First-principles data

Calculations on SnSi2Ge3 in P3m1 (-1.5% biaxial strain parallel to (0001)) with PBEsol yield a volume of 23.1 Å³/atom. Calculations on Pb5CdS5Se in P3m1 (+2% uniaxial strain along [0001]) with HSE06 yield a lattice parameter a of 4.161 angstrom, a unit-cell edge length c of 20.90 angstrom, a density of 7.351 g/cm³, a nearest-neighbor distance averaged over all atoms of 2.900 angstrom, a min. S–1NN distance of 2.741 angstrom and a longest S–X distance (X = first-shell neighbor) of 3.069 angstrom.